Calculated properties

F6Rb3Rh [P-1] was studied in r²SCAN+rVV10, where its theoretical widest gap in the density of states around EF equals 2.836 eV and its theoretical energy gap between occupied and unoccupied states equals 2.836 eV. A (110)-oriented surface of F3InTl [C2/m] (16.7 Å thick film) was studied in DFT-r2SCAN, where its E_vac − E_VBM equals 5.9 eV. An oxygen dopant on a nitrogen site (O_N) in B3Ba4N6Na [Im-3m] (site fraction 1/12) was studied in TASK, where its theoretical widest gap in the density of states around EF equals 3.294 eV and its theoretical energy gap between occupied and unoccupied states equals 0.000 eV. ScMnSi [P4/nmm] was studied in DFT-HSE06, where its average DOS within approximately ±0.4 eV of the Fermi level equals 0.313 states/eV per atom, its near-EF spin polarization equals -41.74 % and its max. atomic spin moment ms equals 4.094 Bohr magnetons.